* Ca/W co-substituted HfO₂ (monoclinic, P21/c) with cation fractions of 3.12% and 3.12%, respectively, stress-free, one quasi-random Hf30CaWO64 cell: r²SCAN+rVV10 average QTAIM atomic charge of Ca 1.57 e, average QTAIM atomic charge of Hf 2.72 e, average QTAIM atomic charge of W 3.13 e, average QTAIM atomic charge of O -1.35 e
* Ca-substituted polar orthorhombic Hf₀.₅Zr₀.₅O₂ with Ca on 6.25% of cation sites and 3.12% of the O sites vacant to compensate it, clamped to the polar phase's (001) plane at -2% biaxial strain, in its own lowest orientation, one quasi-random Hf15Zr15Ca2O62 cell: r²SCAN+rVV10 average QTAIM atomic charge of Ca 1.58 e, average QTAIM atomic charge of Hf 2.72 e, average QTAIM atomic charge of Zr 2.68 e, average QTAIM atomic charge of O -1.36 e